Simulation summary

orthorhombic Cs₂VS₃ (Cmcm) by r²SCAN+rVV10 => ⟨V_Bader⟩(Cs) 36.8 Å^3, ⟨V_Bader⟩(V) 9.8 Å^3, ⟨V_Bader⟩(S) 31.9 Å^3
triclinic FrZnBP₂O₈ (P-1) by r²SCAN => ⟨V_Bader⟩(Fr) 42.5 Å^3, ⟨V_Bader⟩(Zn) 10.8 Å^3, ⟨V_Bader⟩(B) 1.1 Å^3, ⟨V_Bader⟩(P) 2.8 Å^3, ⟨V_Bader⟩(O) 16.3 Å^3
monoclinic InCrO₄F (C2/m) by r²SCAN => ⟨V_Bader⟩(In) 11.5 Å^3, ⟨V_Bader⟩(Cr) 7.3 Å^3, ⟨V_Bader⟩(O) 17.7 Å^3, ⟨V_Bader⟩(F) 16.6 Å^3
Th3P4-type U₃Sb₄ by r²SCAN+rVV10 => ⟨V_Bader⟩(U) 23.1 Å^3, ⟨V_Bader⟩(Sb) 31.5 Å^3
monoclinic MnPd₂Au₆ (C2/m) by r²SCAN => ⟨V_Bader⟩(Mn) 10.8 Å^3, ⟨V_Bader⟩(Pd) 15.8 Å^3, ⟨V_Bader⟩(Au) 17.9 Å^3
monoclinic TaNbIr₂Ge₂ (Pm) by r²SCAN => ⟨V_Bader⟩(Ta) 14.3 Å^3, ⟨V_Bader⟩(Nb) 14.0 Å^3, ⟨V_Bader⟩(Ir) 22.6 Å^3, ⟨V_Bader⟩(Ge) 16.8 Å^3
monoclinic CsBaFe₃F₁₂ (C2/c) by r²SCAN+U => ⟨V_Bader⟩(Cs) 39.3 Å^3, ⟨V_Bader⟩(Ba) 24.4 Å^3, ⟨V_Bader⟩(Fe) 7.2 Å^3, ⟨V_Bader⟩(F) 15.2 Å^3
cubic FrRb₂Sb (Fm-3m) by r²SCAN+rVV10 => ⟨V_Bader⟩(Fr) 45.1 Å^3, ⟨V_Bader⟩(Rb) 30.2 Å^3, ⟨V_Bader⟩(Sb) 69.7 Å^3
tetragonal CaZrSb (I4/mmm) by r²SCAN+rVV10 => ⟨V_Bader⟩(Ca) 15.1 Å^3, ⟨V_Bader⟩(Zr) 21.6 Å^3, ⟨V_Bader⟩(Sb) 43.0 Å^3
Zr10Ge7 (P-31m) by r²SCAN => ⟨V_Bader⟩(Zr) 16.1 Å^3, ⟨V_Bader⟩(Ge) 24.5 Å^3
tetragonal HfCuAu (I4mm) by r²SCAN => ⟨V_Bader⟩(Hf) 13.8 Å^3, ⟨V_Bader⟩(Cu) 14.5 Å^3, ⟨V_Bader⟩(Au) 21.8 Å^3
monoclinic C₆H₁₄N₈O₄S₂ (C2/c) by r²SCAN+rVV10 => ⟨V_Bader⟩(C) 5.2 Å^3, ⟨V_Bader⟩(H) 2.5 Å^3, ⟨V_Bader⟩(O) 16.4 Å^3, ⟨V_Bader⟩(N) 15.8 Å^3, ⟨V_Bader⟩(S) 30.8 Å^3
tetragonal ScPd₆Au₂ (P4₂/mnm) by r²SCAN => ⟨V_Bader⟩(Sc) 9.7 Å^3, ⟨V_Bader⟩(Pd) 16.0 Å^3, ⟨V_Bader⟩(Au) 18.3 Å^3
hexagonal Sc₃Pt₃CuGe₂ (P-62m) by r²SCAN => ⟨V_Bader⟩(Sc) 10.7 Å^3, ⟨V_Bader⟩(Pt) 22.3 Å^3, ⟨V_Bader⟩(Cu) 11.9 Å^3, ⟨V_Bader⟩(Ge) 19.4 Å^3
monoclinic CaCuVTe₃ (P2₁/m) by r²SCAN+rVV10 => ⟨V_Bader⟩(Ca) 14.7 Å^3, ⟨V_Bader⟩(Cu) 14.4 Å^3, ⟨V_Bader⟩(V) 12.3 Å^3, ⟨V_Bader⟩(Te) 36.4 Å^3
CaLaNi2Ge4 (Amm2) by r²SCAN => ⟨V_Bader⟩(Ca) 13.7 Å^3, ⟨V_Bader⟩(La) 21.4 Å^3, ⟨V_Bader⟩(Ni) 15.0 Å^3, ⟨V_Bader⟩(Ge) 21.4 Å^3
monoclinic Ag₂HgGeTe₃S (Cm) by r²SCAN+rVV10 => ⟨V_Bader⟩(Ag) 23.7 Å^3, ⟨V_Bader⟩(Hg) 29.0 Å^3, ⟨V_Bader⟩(Ge) 18.7 Å^3, ⟨V_Bader⟩(Te) 36.4 Å^3, ⟨V_Bader⟩(S) 27.4 Å^3
AgNi2O4 (R-3m) by r²SCAN+U => ⟨V_Bader⟩(Ag) 17.0 Å^3, ⟨V_Bader⟩(Ni) 7.8 Å^3, ⟨V_Bader⟩(O) 10.7 Å^3
tetragonal La₉InAl₂ (P4/mmm) by r²SCAN => ⟨V_Bader⟩(La) 29.5 Å^3, ⟨V_Bader⟩(In) 40.3 Å^3, ⟨V_Bader⟩(Al) 36.7 Å^3
monoclinic Tl₃TiBr₇ (Cm) by r²SCAN+rVV10 => ⟨V_Bader⟩(Tl) 32.1 Å^3, ⟨V_Bader⟩(Ti) 9.3 Å^3, ⟨V_Bader⟩(Br) 36.4 Å^3
trigonal MnTi₅S₁₀ (P-3m1) by r²SCAN+rVV10 => ⟨V_Bader⟩(Mn) 10.4 Å^3, ⟨V_Bader⟩(Ti) 8.9 Å^3, ⟨V_Bader⟩(S) 24.1 Å^3
monoclinic Y₅Fe₂ (C2/c) by r²SCAN => ⟨V_Bader⟩(Y) 22.6 Å^3, ⟨V_Bader⟩(Fe) 37.1 Å^3
rhombohedral Ba₆RhP (R-3) by r²SCAN => ⟨V_Bader⟩(Ba) 48.9 Å^3, ⟨V_Bader⟩(Rh) 58.4 Å^3, ⟨V_Bader⟩(P) 46.5 Å^3
rhombohedral Sr₃Zr₂Nb₂O₁₂ (R-3m) by r²SCAN => ⟨V_Bader⟩(Sr) 16.7 Å^3, ⟨V_Bader⟩(Zr) 9.7 Å^3, ⟨V_Bader⟩(Nb) 8.8 Å^3, ⟨V_Bader⟩(O) 14.6 Å^3